With PBEsol on r²SCAN geometries, we obtain for Sb on Rh's site at the coherent twin boundary on (111) in Rh (space group Fm-3m) (remark: not checked against measurements) a ΔE_seg (site adjacent to the fault plane, nearest position, negative = segregation favored) of -0.040 eV and a ΔE_seg (most favorable site near the fault, negative = segregation favored) of -0.049 eV. Calculations on Pd on Ru's site at the coherent twin boundary on (10-12) in Ru (space group P63/mmc) with PBEsol on r²SCAN geometries (remark: not checked against measurements) yield an E_seg at the tighter in-plane site of the fault, negative for binding of 0.062 eV and a ΔE_seg (most favorable site near the fault, negative = segregation favored) of -0.258 eV. Calculations on Bi on Si's site at the stacking fault (4,1) on (0001) in SiC (space group P63mc) (4H stacking, Zhdanov indices ordered towards the Si face, total charge +1 e) with HSE06 on r²SCAN geometries (VASP) (remark: not checked against measurements; uncertain by about 0.005 eV from the potential step across the fault) yield a segregation energy (on the site nearest the fault plane, negative if bound, from the bulk's hexagonal site, from the side of the polar fault on which the guest's energy is lower) of 0.141 eV and a segregation energy (on the lowest site near the fault, negative if bound, from the bulk's hexagonal site, from the side of the polar fault on which the guest's energy is lower) of 0.064 eV. With RPBE on rescaled r²SCAN geometries (VASP), we obtain for the Sc vacancy at the antiphase boundary on (111) in Al3Sc (space group Pm-3m) (1/2[1-10] translation across the fault plane) (remark: not checked against measurements) a ΔE_seg (site adjacent to the fault plane, nearest position, negative = segregation favored) of 0.072 eV. Calculations on Sn on Ga's site at the coherent twin boundary on (111) in GaP (space group F-43m) (rotational twin, defect charge q = +1) with HSE06 on r²SCAN geometries (VASP) (remark: not checked against measurements; uncertain by about 0.005 eV from the potential step across the fault) yield a dopant segregation energy at the site closest to the fault plane, taken from the side of the polar fault with the lower dopant energy, negative values meaning segregation is favored of -0.019 eV. Calculations on B on Ga's site at the prismatic stacking fault on (11-20) in GaN (space group P63mc) (R = 1/2[1-101], q = 0) with HSE06 on r²SCAN geometries (remark: not checked against measurements) yield a ΔE_seg (site adjacent to the fault plane, nearest position, negative = segregation favored) of -0.090 eV and a ΔE_seg (most favorable site near the fault, negative = segregation favored) of -0.283 eV. Calculations on Ir on Cu's site at the top of the slip by 1/6[11-2] on (111) in Cu (space group Fm-3m) with r2SCAN (remark: not checked against measurements) yield a ΔE_seg (site adjacent to the fault plane, nearest position, negative = segregation favored) of 0.007 eV, a ΔE_seg (most favorable site near the fault, negative = segregation favored) of -0.009 eV and a change in fault energy per 1% of sites, estimated for a dilute random solid solution of 0.7 mJ/m². With RPBE on rescaled rev-vdW-DF2 geometries, we obtain for substitutional Ru at the Si site 0.6 Å below the Co/Si-terminated CoSi(100) surface (remark: the same calculation in rev-vdW-DF2 missed its lab check on pure metals) an energy change on moving the impurity to this site from an equivalent site 4.4 Å below the surface of -0.67 eV. Calculations on Sb on In's site at the I2 stacking fault on (0001) in InN (space group P63mc) (defect charge of 0) with PBEsol on r²SCAN geometries (remark: not checked against measurements; the reference site may not be converged; the charge may not stay on the guest) yield a ΔE_seg (site adjacent to the fault plane, nearest position, negative = segregation favored) of -0.018 eV and a ΔE_seg (most favorable site near the fault, negative = segregation favored) of -0.117 eV. Calculations on Ga on Ta's site at the stacking fault on (0001) in TaSi2 (space group P6222) (with a shift of 1/6[2-1-10]) with r2SCAN (remark: not checked against measurements; a lower structure may be missing) yield a ΔE_seg (site adjacent to the fault plane, nearest position, negative = segregation favored) of -0.019 eV, a ΔE_seg (most favorable site near the fault, negative = segregation favored) of -0.172 eV and a change in fault energy per 1% of sites, estimated for a dilute random solid solution of 0.1 mJ/m². With r2SCAN, we obtain for C on Al's site at the inversion domain boundary of the type IDB* on (10-10) in AlN (space group P63mc) (defect charge of +1) (remark: not checked against measurements) a ΔE_seg (site adjacent to the fault plane, nearest position, negative = segregation favored) of -0.169 eV and a ΔE_seg (most favorable site near the fault, negative = segregation favored) of -0.177 eV.